Simulation summary

When the reaction H(surface) + 1/2 Br2(g) → Br(surface) + 1/2 H2(g) on Si(111), with one H on each top Si atom, after replacing 7.8 H per nm² by Br (1.15 nm² cell) is calculated with HSE06//r²SCAN+rVV10 (remark: r2SCAN+rVV10 missed its lab check on metals), the mean reaction energy (from zero up to this coverage) is -1.11 eV. We ran harmonic transition-state theory on RPBE//rev-vdW-DF2 on the reaction AlClI2* → AlI2* + Cl* on Al/Ir-terminated IrAl(110) (remark: further bonds break past the saddle) and found that its log10 of the forward rate constant in s⁻¹ (200 °C) is 4.2, its log10 of the forward rate constant in s⁻¹ (300 °C) is 5.7, its log10 of the forward rate constant in s⁻¹ (400 °C) is 6.7, its log10 of the backward rate constant in s⁻¹ (300 °C, per site at unit coverages) is 11.9 and its log10 of the reaction probability per collision from the gas (300 °C) is 0.0.